First-principles data

- Al4In3Ga (space group P4/mmm): r2SCAN+rVV10 density of states within about 0.2 eV of the Fermi energy 0.416 states/eV per atom
- BaNi2As2 (space group P-3m1): AM05 density of states within about 0.2 eV of the Fermi energy 0.604 states/eV per atom
- Sr2Ru4Ge2AsP (space group Amm2), -1% biaxial strain in the (100) plane: DFT (PBEsol) density of states within about 0.2 eV of the Fermi energy 0.446 states/eV per atom, ΔE vs. the undeformed cell 2.437 meV atom⁻¹, half-trace of the in-plane stress tensor (compression negative) -2.204 GPa
- MoCu2Al (space group P63/mmc): r2SCAN meta-GGA density of states within about 0.2 eV of the Fermi energy 0.552 states/eV per atom, spin polarization near EF 48.73 %, highest spin moment of any atom 1.120 μ_B
- Cu3AsS4 (space group P-43m): optB86b-vdW density of states within about 0.2 eV of the Fermi energy 0.314 states/eV per atom
- Zr2Ag3 (space group P4/nmm): HSE12s density of states within about 0.2 eV of the Fermi energy 0.526 states/eV per atom
- BaSrCu (space group I4mm): WC density of states within about 0.2 eV of the Fermi energy 1.099 states/eV per atom, average vF 3.337 10⁵ m/s
- MoRuIrO6 (space group P3m1), (0001) in-plane biaxial strain of -1%: DFT (PBEsol) density of states within about 0.2 eV of the Fermi energy 0.341 states/eV per atom, spin polarization near EF -11.14 %, highest spin moment of any atom 1.245 μ_B, ΔE vs. the undeformed cell 3.228 meV atom⁻¹, half-trace of the in-plane stress tensor (compression negative) -5.127 GPa
- WNiP (space group P-62m): DFT (PBEsol) (remark: doubtful: the average over energy may be far from the value at the Fermi level itself, and can even change the other way) density of states within about 0.2 eV of the Fermi energy 0.684 states/eV per atom
- Nb4Mo3Pt (space group Pmmm), +4.5% biaxial strain in the (001) plane, other dimensions held: r2SCAN+SOC density of states within about 0.2 eV of the Fermi energy 0.702 states/eV per atom, ΔE vs. the undeformed cell 94.16 meV atom⁻¹, half-trace of the in-plane stress tensor (compression negative) 18.08 GPa
- B19 TiAu (space group Pmma), (001) in-plane biaxial strain of +1%: HSE06 hybrid DFT (remark: doubtful: the average over energy may be far from the value at the Fermi level itself, and can even change the other way) density of states within about 0.2 eV of the Fermi energy 0.500 states/eV per atom
- Ag2InSnSb2 (space group R3m): HSEsol density of states within about 0.2 eV of the Fermi energy 0.303 states/eV per atom